Computed values

AlN (P42/mnm, No. 136); DFT-r2SCAN; E_hull 33 meV atom⁻¹; cohesion energy 5.79 eV per atom; mass per unit volume 3.14 g/cc [observed: AlN (hexagonal, P63mc): cohesive energy 5.8 eV per atom (atomization energy from thermochemical data at 298 K); AlN (point group 6mm, P63mc): density 3.26 g/cm³]